| formula | symmetry | case | functional | remark | surface energy γ [J m-2] |
|---|---|---|---|---|---|
| Gd(C6H4O3N)(SO4)·2H2O | P-1 | (10-1) surface | r²SCAN+rVV10 | perhaps lowered by a distortion | 0.38 |